{"compound": "CuAlS₂ (copper aluminum sulfide)", "space_group": "P2₁/c", "method": "r2SCAN", "magnetic moment per atom [μB/atom]": 0.00}
{"compound": "PbPtF₆", "space_group": "R3̄m", "method": "HSE06", "calculated minimum direct band gap [eV]": 4.34}
{"compound": "1T-Sc₂CCl₂", "method": "QSGW with the vertex", "fundamental gap from vertex-corrected quasiparticle self-consistent GW [eV]": 2.07, "Eg^dir (QSGW + vertex) [eV]": 2.37}
{"compound": "LiNi₂As₂", "space_group": "I4/mmm", "method": "r2SCAN", "formation energy [eV atom⁻¹]": -0.40}
{"compound": "VRu₃C", "space_group": "Pm3̄m", "method": "r2SCAN", "maximum magnetic moment on an individual atom [μ_B]": 1.67, "spontaneous magnetization [T]": 0.15, "absolute spin polarisation at the Fermi level [%]": 69, "magnetic energy difference ΔE = E_other − EFM (lowest-energy other order) [meV per magnetic atom]": 17.2}
{"compound": "RbPbF₃ (rubidium lead fluoride)", "space_group": "Pnma", "method": "r2SCAN", "formation energy [eV atom⁻¹]": -2.68}
{"compound": "Tb₂Mg", "space_group": "I4/mmm", "method": "PBE", "formation energy [eV atom⁻¹]": -0.05}
{"compound": "FeMoCl₆", "space_group": "R3", "method": "r2SCAN+U+rVV10", "maximum magnetic moment on an individual atom [μ_B]": 4.01, "spontaneous magnetization [T]": 0.00, "magnetic energy difference ΔE = E_other − EFM (lowest-energy other order) [meV per magnetic atom]": -129}
{"compound": "VOF2·H2O", "space_group": "Pc", "method": "r2SCAN+rVV10", "formation energy [eV atom⁻¹]": -2.19}
{"compound": "Li4Ag2In", "space_group": "C2/m", "method": "r2SCAN+rVV10", "cell volume per atom [Å3/atom]": 17.0}
{"compound": "Rh2IrPt", "space_group": "P-6m2", "method": "r2SCAN", "cell volume per atom [Å3/atom]": 14.3}
{"compound": "La₃CuSnS₇", "space_group": "P6₃", "method": "r2SCANh", "calculated bandgap [eV]": 2.83}
{"compound": "HgPd₂F₆", "space_group": "R3", "method": "r2SCAN", "formation energy [eV atom⁻¹]": -1.41}
{"compound": "CsSrBi", "space_group": "Pnma", "method": "r2SCAN+rVV10", "G-modulus [GPa]": 10, "E-modulus [GPa]": 26}
{"compound": "Mg2CoH5", "space_group": "I4/mmm", "method": "r2SCAN", "formation energy [eV atom⁻¹]": -0.26, "experiment": "Mg2CoH5 (P4/nmm): formation enthalpy = -215 kJ/mol"}
{"compound": "CuReO4", "space_group": "I-4", "method": "r2SCAN", "crystallographic density Dx [g/cm^3]": 3.82, "energy relative to the most stable decomposition products [meV/atom]": 37, "crystal binding energy relative to isolated atoms [eV atom⁻¹]": 5.20, "experiment": "CuReO4 (phase not stated): density = 5.7 g/cm³"}
{"compound": "TiBeAs", "space_group": "P4/nmm", "method": "r2SCAN", "crystallographic density Dx [g/cm^3]": 5.38, "crystal binding energy relative to isolated atoms [eV atom⁻¹]": 4.21, "DOS(EF) [per eV per atom]": 0.54}
{"compound": "Zr₂SbN₂", "space_group": "I4/mmm", "method": "r2SCAN+rVV10", "cell volume per atom [Å3/atom]": 17.7}
{"compound": "BaYCuS3", "space_group": "Cmcm", "method": "HSE06", "magnetic moment per atom [μB/atom]": 0.00}
{"compound": "EuGaBS₄", "space_group": "P2", "method": "r2SCAN", "calculated bandgap [eV]": 0.44}
{"compound": "MgCu2-type GdAl₂", "method": "r2SCAN", "magnetic moment per atom [μB/atom]": 2.52, "experiment": "saturation moment per atom = 2.37 μB"}
{"compound": "Gd₂BeO₄", "space_group": "Pnma", "method": "r2SCAN", "magnetic moment per atom [μB/atom]": 0.00}
{"compound": "Li₂InGaTe₄", "space_group": "I4̄", "method": "HSEsol", "calculated minimum direct band gap [eV]": 2.47, "crystallographic density Dx [g/cm^3]": 4.82, "energy relative to the most stable decomposition products [meV/atom]": 1}
{"compound": "Rb2Pt3Se4", "space_group": "Fmmm", "method": "r2SCAN", "r2SCAN electronic dielectric constant": 6.50}